Computed values

r2SCAN+rVV10 run on body-centered cubic Ta (110) on an A15 W (110) substrate finished: work of separation = 5.68 J/m², shortest distance across = 2.59 Å, contact potential = 0.73 eV
r2SCAN+rVV10 run on hexagonal Sc5Ge3 (0001) on a B2 HoHg (111) substrate finished: work of separation = 2.10 J/m², shortest distance across = 2.78 Å, contact potential = -0.36 eV